Compound; Space group; Case; Theory; Result
tetragonal Fe-Ni-Zn compound FeNi₉Zn₂; P4/mmm, tetragonal; -; PBEsol+DMFT; "largest local d moment surviving at long times in the paramagnet 2.311 μ_B; largest instantaneous d-shell moment m_inst 2.615 μ_B"
orthorhombic K₂MnS₂ (potassium manganese sulfide); Ibam, orthorhombic; uniaxial strain ε = -1.5% along [100]; r²SCAN; net magnetic moment μ 1.00 Bohr magnetons per atom
Mg3N2; P-3m1; -1.5% biaxial strain in the (11-20) plane; HSE06; average volume per atom 11.2 A^3/atom
tetragonal NOIF₄; I4cm, tetragonal; at p = 1 GPa; DD-PBE0; theoretical energy band gap 2.45 eV
orthorhombic Hf₂V₂SiGe; Cmcm, orthorhombic; -; PBEsol; electronic DOS in a window of about ±0.4 eV centered on the Fermi energy 0.577 states/eV per atom
cubic Fe-Ir compound FeIr₃; Pm3̄m, cubic; uniaxial strain ε = +1.5% along [110]; PBEsol; average volume per atom 13.5 A^3/atom
cubic Ir₃GaC (iridium gallium carbide); Pm3̄m, cubic; -; HSE06; "VRH Poisson's ratio 0.429; speed of sound (longitudinal, polycrystalline) 4.599 km/s; transverse wave speed cT in a polycrystalline solid 1.625 km/s; elastic-constant Debye temperature TD 232.4 K"
cubic KZnCl₃ (potassium zinc chloride); Pm3̄m, cubic; -; SevenNet-l3i5 (machine-learned potential); ΔEf -1.45 eV atom⁻¹